Q: What does HSE06 hybrid DFT give for O_i at the a-SiO2/a-InGaZnO4 interface (model no. 2) (6.3 Å into the amorphous InGaZnO4 from interface 2, bonded to 1 Ga + 1 In + 1 Zn at charge +2, bonded to 1 Ga + 1 In + 1 Zn at charge -2) (remark: one site in one model; the defect moves or rebonds away from this site; this method missed its lab check)?
A: The defect level (+1/0) above EV of a-InGaZnO4 is 1.05 eV, the trap depth below the conduction band of amorphous InGaZnO4, +1/0 transition is 1.57 eV, the defect level (+1/0) above EV of a-SiO2 is 1.81 eV and the trap depth below the conduction band of amorphous SiO2, +1/0 transition is 5.67 eV.

Task: estimate the TASK result for N substituting for O near the a-Al2O3/a-InGaZnO4 interface (a-Al2O3 side, 2.6 Å from interface 2, site with 2 Al nearest neighbors) (remark: one site in one model; the glass itself may hold the carrier; includes a wider rearrangement of the stack; not converged with the cell's size; an unsure charge correction; its depth differs with its charge; the same calculation in HSE06 missed its lab check).
Answer: defect level (+4/+1) above EV of a-InGaZnO4 0.52 eV